1. (100) facet of HfF₄, ligand transfer F* + Zn(CH3)2 → CH3* + ZnF(CH3), which hands CH3 to a top Hf atom (originally bonded to 6 F), 1.52 nm² surface cell: r2SCAN+rVV10 ZPE correction to E_ads before reaction 0.07 eV, zero-point contribution to the reaction energy with reactants and products both at infinite separation -0.02 eV
2. zinc-blende AlAs, vacancy–carbon complex (V_As–C_As), q = +2: r2SCAN meta-GGA (remark: such values missed their lab check; one k-point can split like atoms by about 0.3 eV) initial-state shift in As 3d core-electron binding energy (ΔCEBE) from its perfect-crystal value, for a single atom 3.4 Å from the defect center 0.73 eV, initial-state As 3d BE shift vs. the perfect crystal (avg. of 2 atoms, 4.4 Å from defect center) 0.37 eV, initial-state As 3d BE shift vs. the perfect crystal (avg. of 4 atoms, 5.2 Å from defect center) 0.29 eV, initial-state As 3d BE shift vs. the perfect crystal (avg. of 3 atoms, 5.4 Å from defect center) 0.79 eV, initial-state shift in As 3d core-electron binding energy (ΔCEBE) from its perfect-crystal value, for a single atom 5.9 Å from the defect center 0.25 eV, initial-state shift in As 3d core-electron binding energy (ΔCEBE) from its perfect-crystal value, for a single atom 6.1 Å from the defect center 0.80 eV
3. monoclinic ZnGaInO₄ (P2/m), vacancy–nitrogen complex (V_In–N_O), Ga and Zn ordered in rows, charge +1, spin 1/2, on the In site with 6 O at a mean 2.19 Å and the O site with 1 Ga and 3 In at a mean 2.15 Å, about C1 symmetry, nucleus: Ga with 5 O at 1.86 to 2.11 Å, 2.95 Å from the atom with the most spin: r2SCAN on HSE06 geometries (remark: the isotropic part lacks core polarization; in a test radical the isotropic part was over 25% off the all-electron value) gallium-69 contact hyperfine constant 29.0 MHz, b(⁶⁹Ga) (axial hf term, A∥ = a + 2b) 1.81 MHz
4. 3C-SiC (F-43m), S on C's site, charge +1, 1 unpaired electron: GGA-PBEsol separation between the sulfur atom and each of its 4 nearest silicon atoms 2.20 Å, spring constant along the S–Si axis for each of the 4 nearest Si atoms 7.5 eV/Å²
5. tetragonal Nb₄N₃ (I4/mmm), solute Cd atoms, chemical-potential range limited by precipitation of the pure elements or by vacancies forming spontaneously, without other compounds as competing phases: RPBE on r2SCAN geometries (remark: the same calculation in r2SCAN missed its lab check) equilibrium Ea for Nb-vacancy-assisted diffusion from the ground-state site, Nb-rich 4.49 eV, activation energy for Nb-vacancy-mediated diffusion at equilibrium under N-rich conditions, referenced to the most stable site 3.12 eV
6. wurtzite AlN, vacancy–boron complex (V_N–B_Al), spin-polarized, total moment 1 μB at charge state -2 and 0 μB at charge state -3, not the lowest-energy structure but a metastable one at charge state -2: HSE06 hybrid DFT (remark: it has rearranged away from the named sites; one charge is never the lowest (negative U); the same atoms are lower as another defect; such barriers missed their lab check, and real ones can be far lower) classical barrier to electron trapping by the defect in charge state -2, from configuration-coordinate curves 0.02 eV, nonradiative electron capture barrier in the Marcus approximation, charge state -2 before capture 0.02 eV
7. reactant complex of the gas-phase ligand exchange Rh(acac)(cod) + Al(CH3)2Cl → Rh(cod)Cl + Al(acac)(CH3)2, singlet; acac: acetylacetonate, cod: 1,5-cyclooctadiene: PW6B95-D3(BJ)//ωB97X-D3(BJ) (remark: not checked against measurements) ΔH(298 K) relative to separated reactants -94.4 kJ mol⁻¹
8. Li on W's site in amorphous W39Si23N38, mean over sites: RPBE on r2SCAN geometries (remark: not checked against measurements; a learned potential made the glass) E_sub (vs. bulk Li and bulk W) -0.64 eV
9. orthorhombic RhSi (Pnma), vacancy-assisted silver migration, Si-site species + V_Si pair, cell setting b < a < c, chemical-potential range cut off by elemental precipitation or spontaneous vacancies, stability against other compounds not imposed: RPBE on r2SCAN geometries (remark: the same calculation in r2SCAN missed its lab check; diffusion in real samples may be far faster) Q with thermal equilibrium vacancies (Rh-rich limit) 1.58 eV, Q with thermal equilibrium vacancies (Si-rich limit) 3.16 eV
10. reactant-side complex (gas-phase protolysis, SiH₃N(CH₃)₂ + CH₃C(O)OH → SiH₃OC(CH₃)(O) + HN(CH₃)₂), multiplicity = 1: ωB97X-D3(BJ) interatomic distance R(Si-N) for the bond cleaved during the reaction 1.74 Å, Si-N Mayer bond order (bond broken by the reaction) 1.01, interatomic distance R(H-O) for the bond cleaved during the reaction 1.01 Å, H-O Mayer bond order (bond broken by the reaction) 0.89, Si-O internuclear distance for the bond formed in going from reactants to products 3.66 Å, Si-O MBO (bond formed on reaction) 0.00
11. tetragonal (P42/nmc) ZrO2 with Zn on 6.25% of the cation sites and W on 6.25% of the cation sites, stress-free, one quasi-random Zr28Zn2W2O64 cell: HSE06 on r2SCAN+rVV10 geometries (remark: not checked against measurements) highest occupied state relative to that of the ferroelectric Pca2_1 phase (anion alignment) -0.15 eV, conduction band edge relative to that of the polar Pca21 phase, with levels aligned at the anions 0.15 eV
12. non-crystalline In–Ga–Zn oxide with [In]:[Ga]:[Zn] = 3:1:2, O atom (bonded to 2 In, 1 Ga and 1 Zn; to 1 In, 1 Ga and 1 Zn without the defect; 3.19 Å from the defect) at interstitial H (charge +1; as a hydroxyl; nearest metals Ga at 2.3 Å, In at 2.7 Å, In at 2.7 Å, In at 2.9 Å and In at 2.9 Å): r2SCAN meta-GGA (remark: such values missed their lab check; a learned potential made the glass; includes a lasting rearrangement of the glass) nuclear quadrupole coupling constant C_Q of ¹⁷O 4.52 MHz, quadrupole asymmetry parameter η 0.79
13. monoclinic ZrO₂ (P2₁/c), fluorine–calcium complex (F_O–Ca_Zr), charge 0, spin 1/2, on the O site with 3 Zr at a mean 2.09 Å, about C1 symmetry, nucleus: Zr with 7 O at 2.05 to 2.27 Å, 3.24 Å from the atom with the most spin: r2SCAN on HSE06 geometries (remark: this charge is never the stable one) ⁹¹Zr quadrupole coupling constant CQ -23.6 MHz, Voronoi spin population of the atom -0.003 electrons
14. O vacancy with 2 of its neighboring O swapped for 2 N, near the a-HfO₂/a-In₂O₃ interface, at a depth of 1.0 Å in amorphous HfO₂ from interface 1: HISS (remark: one site in one model; one charge is only metastable; the defect moves or rebonds away from this site; includes a wider rearrangement of the stack; the same calculation in HSE06 missed its lab check) ε(+1/0) − E_VBM, a-In₂O₃ 3.06 eV
15. bare TiN(100) surface, Cl atom (bonded to Ti of the surface) of the adsorbed product of the step WCl5 → WCl4* + Cl*, adsorbate coverage of 0.86 per nm²: r2SCAN ΔSCF on r2SCAN+rVV10 geometries (remark: its lab check passed, but had no case like this; may be in another magnetic state; the product may have lower forms) Cl 2p3/2 core-level binding energy relative to EF (calibrated against one experimental peak) 197.85 eV
16. α-cristobalite SiO₂(101) with 4.9 Q3 silanols (single Si-OH) per nm², reaction O-Sb(OEt)2* + Te(SiMe3)2 → O-Sb(OEt)(Te(SiMe3))* + SiMe3(OEt) (ligand swap with a co-reactant; following O-H* + Sb(OEt)3 → O-Sb(OEt)2* + EtOH; the grafted Sb is bonded to one O of the surface), 1.63 nm² surface cell: RPBE//r2SCAN+rVV10 (remark: not checked against measurements; includes a rearrangement after desorption) overall energy barrier including desorption (largest rise from any state to a later one) 1.68 eV
17. beta-Si₃N₄, hydrogen–vacancy complex (Hᵢ–V_N), on N bonded to 3 Si at 1.73 Å on average, magnetization 1 μB per cell at charge +1 and 0 μB per cell at charge 0, not the lowest-energy form at charge 0: r2SCAN meta-GGA (remark: one charge is never the lowest (negative U); a lower electronic state was found; such values missed their lab check) structural relaxation energy of the q = +1 state from the atomic positions of the q = 0 state 1.27 eV, Huang–Rhys factor on the q = +1 potential energy surface, starting from the q = 0 structure 32, effective phonon frequency ħΩ for charge state +1 in the +1/0 configuration coordinate diagram 35 meV, structural relaxation energy of the q = 0 state from the atomic positions of the q = +1 state 1.49 eV, Huang–Rhys factor on the q = 0 potential energy surface, starting from the q = +1 structure 29, effective phonon frequency ħΩ for charge state 0 in the +1/0 configuration coordinate diagram 47 meV
18. attack of the HO₂⁻ anion on the Si-N bond of the silicon nitride model cluster Si(NHSiH₃)₃-NH₂ in aqueous solution, cleaving it with the O-O bond of the anion preserved, 3 additional explicit water molecules, 1 M etchant, associative mechanism: LC-ωPBE-D3(BJ)/SMD//B3LYP-D4 (remark: this method missed its lab check; in ωB97M-V/SMD it lies below a neighboring minimum, so is no barrier from that side) free energy at 25 °C of the third activated complex (cleavage of the Si-N bond) with the separated reactants taken as zero 15.7 kJ mol⁻¹
19. vacant O site near the junction of SiO₂ with the (111) surface of Si, site in the amorphous SiO₂ film, 0.6 Å off interface 1, CN = 2 (Si): HSE06 hybrid DFT (remark: one site in one model) total spin moment in charge state +1 1 Bohr magnetons, nearest Si–Si spacing across the vacancy for q = +1 3.93 Å, largest atomic Hirshfeld spin population, on Si, charge state +1 0.54 Bohr magnetons
20. (101̄0) facet of LaCl₃, reaction La(OCH3)3* → La vacancy + La(OCH3)3(g) at a top La atom (originally bonded to 8 Cl), 1.96 nm² surface cell: r2SCAN+rVV10 (remark: not checked against measurements; a state may be metastable) ΔE_des of the etch product 5.12 eV
21. monoclinic Ga₂O₃, gallium-site rhodium, charge +1, spin 1/2, on the Ga site with 6 O at a mean 2.00 Å, about Cs symmetry, nucleus: Ga with 6 O at 1.92 to 2.10 Å, 3.08 Å from the atom with the most spin, mean of 2 alike: HSE06 hybrid DFT (remark: the isotropic part lacks core polarization) gallium-69 contact hyperfine constant -7.94 MHz, b(⁶⁹Ga) (axial hf term, A∥ = a + 2b) 0.45 MHz
22. hexagonal GaN, manganese–aluminum complex (Mn_Ga–Al_Ga), charge 0, spin 2, about Cs symmetry, nucleus: N with 1 Al at 1.87 Å, 2 Ga at 1.94 Å and 1 Mn at 2.02 Å, 2.02 Å from the atom with the most spin: HSE06 hybrid DFT net p-electron spin within the atom's projector augmented-wave sphere 0.023 electrons
23. gaseous BH2(NiPr2), name: (diisopropylamino)borane: ωB97M-V without VV10//ωB97X-D3(BJ) (remark: not checked against measurements) isotropic static electronic polarizability 14.7 Å³
24. amorphous gallium-zinc oxide (5:1 Ga:Zn), Ga atom (neighbours O at 1.83, 1.84, 1.85 and 1.88 Å; nearest metal Ga at 2.96 Å; 2.44 Å from the defect) at interstitial H (charge +1; as a hydroxyl; nearest metals Ga at 2.4 Å, Ga at 2.4 Å, Ga at 2.8 Å, Zn at 2.9 Å and Ga at 3.0 Å): LAK on r2SCAN geometries (remark: such values missed their lab check; a learned potential made the glass) ⁷¹Ga quadrupolar coupling constant C_Q -15.3 MHz, quadrupole asymmetry parameter η 0.64
25. amorphous In-Ga-Zn oxide (In:Ga:Zn = 1:1:2), In atom (bonded to 5 O; to 6 O without the defect; 2.77 Å from the defect) at an O vacancy (charge +2; the missing O was bonded to 2 In, 1 Ga and 1 Zn; nearest metals In at 2.3 Å, Zn at 2.5 Å, Ga at 2.8 Å, In at 2.8 Å and Ga at 3.0 Å): r2SCAN meta-GGA (remark: such values missed their lab check, which had only other elements; a learned potential made the glass) ¹¹⁵In NMR quadrupolar coupling parameter C_Q 365 MHz, quadrupole asymmetry parameter η 0.36
26. (Y, H)-codoped Hf₀.₅Zr₀.₅O₂ in the antipolar Pbca structure (6.25% cation and 3.12% anion substitution, respectively), cell and ions relaxed to zero stress, single Hf₁₅Zr₁₅Y₂O₆₂H₂ SQS cell: r2SCAN+rVV10 mean Bader charge on Y atoms 2.23 e, mean Bader charge on Hf atoms 2.72 e, mean Bader charge on Zr atoms 2.69 e, mean Bader charge on O atoms -1.36 e, mean Bader charge on H atoms -0.66 e
27. RuAl(110) with a terrace F coverage of 4.0 nm⁻², etch step *RuF2 + *F → RuF3(g) (the Ru is an adatom, and takes F from the terrace), 1.00 nm² surface cell: r2SCAN+rVV10 (remark: not checked against measurements; a higher saddle may lie on the way; its electronic state is in doubt; r2SCAN+rVV10's magnetism here may be an artefact) Ea,rev (from the adsorbed products) 0.18 eV
28. hydroxylated wurtzite ZnO(0001) (5.6 bridging OH/nm²), surface O atom (bonded to Zn, and to Zn of the adsorbate; accepting an H bond from O; 0.7 Å above the adsorbate-free surface's top heavy atom) beside the adsorbed product of the step O-ZnEt* + H2O2 → O-Zn(OEt)* + H2O (earlier: ZnEt2 binds at O-H and loses Et as C2H6), adsorbate coverage of 0.92 per nm²: r2SCAN ΔSCF on r2SCAN+rVV10 geometries (remark: its lab check passed, but had no case like this; the slab has an unscreened polarization field; the slab's own field lowers the top's lines by roughly 0.2 eV against the substrate's; the product may have lower forms) O 1s BE (vs. E_vac of the adsorbate-free surface, one-point calibration to experiment) 531.60 eV, binding energy offset of the oxygen 1s photoemission peak from the substrate's own peak -1.68 eV, initial-state term of ΔEB(O 1s) relative to the substrate line -1.71 eV
29. rutile TiO₂ with 1 Zn substituting for Ti and 1 Zn interstitial per 16 formula units, minimum-energy configuration among those examined, no residual stress, sp. gr. Cm, rutile parent-cell axes (a ≤ b): r2SCAN+rVV10 (remark: not checked against measurements; the rutile cell can't hold a distortion that may lower it; undoped rutile TiO2 comes out much too soft; includes local shifts around the defects) average polar displacement of Ti along a 0.040 Å, mean Ti polar displacement ⟨ub⟩ 0.011 Å, average polar shift of Ti in the c direction 0.000 Å, ionic polarization calculated from formal charges 4.0 μC/cm²
30. ferroelectric LiTaO3 (R3c), Fe on Li's site: DD-RSH-CAM (remark: a further charge may be stable; this method missed its lab check) upper limit of the stable charge-state range 4 e, lowest stable defect charge state -1 e
31. bare α-Al₂O₃(11̄02), recoil ejection of O from the surface, O atom 0.92 Å below the topmost atom, with 4 O-Al bonds to the surface, 13.66 eV recoil along the outward surface normal, 1.22 nm² cell, 0 K, single trajectory: r2SCAN molecular dynamics attractive force drawing O back to the surface after 4.26 fs 3.75 eV/Å, attractive force drawing O back to the surface after 8.84 fs 4.65 eV/Å, attractive force drawing O back to the surface after 13.08 fs 4.78 eV/Å, attractive force drawing O back to the surface after 18.97 fs 3.80 eV/Å, attractive force drawing O back to the surface after 26 fs 2.23 eV/Å, attractive force drawing O back to the surface after 32.81 fs 2.12 eV/Å
32. bixbyite In₂O₃ (Ia3̄), vacancy–nitrogen complex (V_O–N_O), spin-polarized, total moment 1 μB at charge state +2 and 0 μB at charge state +1, not the lowest-energy structure but a metastable one at charge state +1: HISS (remark: one charge is never the lowest (negative U); the host also self-traps holes; such values missed their lab check) vertical emission energy for radiative hole capture at charge state +1 0.68 eV, vertical photoionisation energy for hole release from charge state +2 3.02 eV